Simulation summary

Formula & Space group & Case & Functional & E$_{strain}$ [meV/atom] & Applied uniaxial stress (σ > 0 for tension) [GPa] \\
\hline
AlBAsSb & Pmm2, #25 & +1.5% [001] uniaxial strain & PET-OMat-S (machine-learned potential) & 1.390 & 1.420 \\